Simulation summary

* H/Si(111) at a coverage of one H on every top-layer Si atom, etch step (*Si)3Si• + COF2(g) → (*Si)3SiF + COF(g) (the dangling bond taking F from COF2), 1.15 nm² cell: rev-vdW-DF2//r2SCAN+rVV10 (remark: r2SCAN+rVV10 missed its lab check on barriers; a lower path may exist; semilocal DFT tends to lower or remove radicals' barriers) forward barrier from the adsorbed state 0.87 eV, relative TS energy (separated reactants = 0) 0.68 eV, backward activation energy E_a,b (adsorbed products as reference) 1.32 eV, largest forward energy span between any two states of the reaction profile, including desorption 0.87 eV
* clean TiN (100) facet, reaction CF3C2H4SH → C3H4F3S* + H* (by S-H scission, on the surface's metal atoms), 1.16 nm² cell: rev-vdW-DF2//r2SCAN+rVV10 (remark: r2SCAN+rVV10 missed its lab check on barriers; a structure isn't fully relaxed) activation energy E_a referenced to the adsorbed state 0.58 eV, E_TS − E(separated reactants) -0.23 eV
* amorphous MoO3 with 4.1 OH per nm² (a model of molybdenum's native oxide), reaction O-H* + RuO4 → O-RuO3(OH)*, 1.46 nm² cell: optB88-vdW//r2SCAN+rVV10 (remark: r2SCAN+rVV10 missed its lab check on barriers; from a constrained structure, not a true saddle; one patch of a glass that a learned potential made) activation energy E_a referenced to the adsorbed state 0.85 eV, E_TS − E(separated reactants) 0.30 eV
* otherwise uncovered Si0.5Ge0.5(001)-2×1, commensurate with the silicon lattice at −2.0% strain, reaction BH2* → BH* + H* (decomposition of an adsorbed fragment; the group's H moves to a surface Si atom that is three or more bonds from its site, and its B atom bonds to a surface Si atom that is two bonds from its site) at the two atoms of one dimer (Si-BH2 and Si-H), 2.36 nm² cell: RPBE//r2SCAN+rVV10 (remark: r2SCAN+rVV10 missed its lab check on barriers; a state with two lone dangling bonds may have a lower, spin-polarized form; one random arrangement of the alloy; the surface rearranged as it relaxed) forward activation energy 2.15 eV, backward reaction barrier 2.13 eV
* hydroxylated α-cristobalite SiO2(101) with 4.9 single silanols per nm², reaction O-Hf(MeCp)2(OMe)* → O-HfH(MeCp)2* + H2C=O (β-hydride elimination; following O-H* + Hf(MeCp)2Me(OMe) → O-Hf(MeCp)2(OMe)* + CH4; the grafted Hf is bonded to one O of the surface), 1.63 nm² cell: rev-vdW-DF2//r2SCAN+rVV10 (remark: not checked against measurements; a lower path may exist) forward activation energy 2.63 eV, energy barrier of the reverse surface reaction, from adsorbed products 0.43 eV
* non-crystalline TiO2 with 4.1 surface OH groups per square nanometer, reaction O-H* + RuCpEt(CO)2 → O-RuEt(CO)2* + CpH (RuCpEt(CO)2 = dicarbonyl(cyclopentadienyl)(ethyl)ruthenium), 1.46 nm² cell: r2SCAN+rVV10 (remark: this method missed its lab check on barriers; a higher saddle may lie on the way; one patch of a glass that a learned potential made) activation energy E_a referenced to the adsorbed state 1.26 eV, E_TS − E(separated reactants) 0.30 eV
* clean (110) facet of Mo, reaction C4H10O3P* + H2O → BuPO3H2 + OH* at a full inhibitor layer of butylphosphonic acid (bound by BuPO3H2 → PC4H10O3* + ½ H2; 5.9 per nm²), 1.54 nm² cell: RPBE//r2SCAN+rVV10 (remark: r2SCAN+rVV10 missed its lab check on layers' densities and losses; a higher saddle may lie on the way; includes a rearrangement of the surface; other bonds change too) activation energy E_a referenced to the adsorbed state 1.27 eV
* Ge(110):H, reaction SnH4(g) + H* → SnH3* + H2(g) (exchange with a surface group; the two bonds swap partners) at a surface Ge atom, 1.36 nm² cell: HSE06-D3(BJ)//r2SCAN+rVV10 (remark: not checked against measurements) E_a (relative to the adsorbed state) 1.79 eV, saddle-point energy relative to the separated reactants 1.53 eV, maximum uphill energy along the full pathway through desorption, from any state to any later one 1.79 eV
* clean (110)-oriented GaAs surface, reaction Zn(CH3)2(g) → ZnCH3* + CH3* (dissociative adsorption; ZnCH3 goes to the As atom and CH3 to the Ga atom) at two bonded surface atoms (bare Ga and bare As), 1.35 nm² cell: rev-vdW-DF2//r2SCAN+rVV10 (remark: r2SCAN+rVV10 missed its lab check on barriers; a barrierless path may exist; a lower path may exist) E_a (relative to the adsorbed state) 0.06 eV, saddle-point energy relative to the separated reactants -0.23 eV, backward reaction barrier 0.85 eV, energetic span of the reaction path (largest rise from any state to a later one) 0.06 eV
* fluorinated α-Al2O3(0001), with 15.3 F per nm², ligand transfer F* + AlCl(CH3)2 → Cl* + AlF(CH3)2, which hands Cl to a top Al atom (originally bonded to 3 O and 3 F; already with 2 Cl in place of as many F), 1.37 nm² cell: r2SCAN+rVV10 (remark: this method missed its lab check on barriers; a lower path may exist; a surface atom is also pulled from its site) activation energy E_a, referenced to the adsorbed state 1.53 eV, transition-state energy vs. reactants at infinite separation 1.12 eV, reverse reaction barrier with an intermediate as the initial state 1.32 eV
* 4H-SiC(0001) with single-bilayer steps and hydrogen passivation everywhere but the reaction site, reaction H(g) + CH3* → CH2* + H2(g) (abstraction by a radical) at a surface C atom at a step's edge, a neighbouring C bears H, 2.62 nm² cell: ωB97M-V//r2SCAN+rVV10 with a CCSD(T) cluster correction (remark: r2SCAN+rVV10 missed its lab check on barriers) E_a (relative to the adsorbed state) 0.42 eV, saddle-point energy relative to the separated reactants 0.45 eV, energy barrier of the reverse surface reaction, from adsorbed products 0.87 eV, maximum uphill energy along the full pathway through desorption, from any state to any later one 0.45 eV
* fluorinated monoclinic HfO2(-111) surface at a F coverage of 18.3 nm⁻², ligand transfer F* + B(CH3)3 → CH3* + BF(CH3)2, which hands CH3 to a top Hf atom (originally bonded to 5 F and 3 O), 1.31 nm² cell: ωB97M-V//r2SCAN+rVV10 (remark: r2SCAN+rVV10 missed its lab check on barriers; the starting site has a lower form; the surface is metastable, as it has a lower form) activation energy E_a, referenced to the adsorbed state 1.30 eV, transition-state energy vs. reactants at infinite separation 0.87 eV, transition-state energy relative to the adsorbed products 0.28 eV, effective activation energy E_a,eff (largest uphill climb from any state to a later one, desorption included) 1.30 eV